DFT results

When the (11-20) Sc2PAs surface in P6_3/mmc, #194 (7.5 Å film) is calculated with HSE, the computed min. direct gap is 0.901 eV.